Calculated properties

compound, space group, method, arithmetic mean of the Voigt and Reuss shear moduli [GPa], VRH Young's modulus [GPa], elastic tensor component C11 [GPa], elastic tensor component C12 [GPa], elastic tensor component C13 [GPa], elastic tensor component C33 [GPa]
Na2Cd2PSb, R3m, PET-OMat-S (machine-learned potential), 16.60, 43.15, 54.06, 28.90, 22.55, 67.37